DFT results

In3S2Sc2Te4Y (space group C2, No. 5)
functional: HSE
E_f: -1.20 eV per atom